Calculated properties

With PBE, we obtain for AlAgPt2Mo12 (P2/m) (-2% (010) biaxial strain) a density of states within about 0.4 eV of the Fermi level of 0.804 states/eV per atom, an energy relative to the unstrained cell of 21.06 meV/atom and a mean in-plane stress, positive in tension of -10.98 GPa. With PBEsol, we obtain for Co4GeSi (Pmn21) a density of states within about 0.4 eV of the Fermi level of 1.002 states/eV per atom, a spin polarisation near the Fermi level of -11.79 % and a largest spin moment on one atom of 0.431 μB. Calculations on WSiC2 (Cm) (-1.6% (001) biaxial strain) with PBEsol yield a density of states within about 0.4 eV of the Fermi level of 0.330 states/eV per atom, an energy relative to the unstrained cell of 9.878 meV/atom and a mean in-plane stress, positive in tension of -8.110 GPa. With rSCAN, we obtain for Fe6Co5Ni (Pmmm) a density of states within about 0.4 eV of the Fermi level of 0.629 states/eV per atom, a spin polarisation near the Fermi level of -58.05 % and a largest spin moment on one atom of 2.981 μB.